First-principles data

AlGa₂N₄Y (Pmm2) by RPA@r2SCAN -> formation energy from the elements -0.98 eV atom⁻¹
B₄CoNi₅Sc₂ (Cmmm) by MACE-MPA-0 (machine-learned potential) -> formation energy from the elements -0.53 eV atom⁻¹